BaNbO2N in P4mm, temp. 600 K | DFT (r2SCAN) | cubic anharmonic force as a percentage of the harmonic force at classical thermal displacements: 20 | four-phonon scattering as a percentage of all scattering of heat-carrying phonons: 12 | percentage contribution of tunneling to thermal conductivity: 8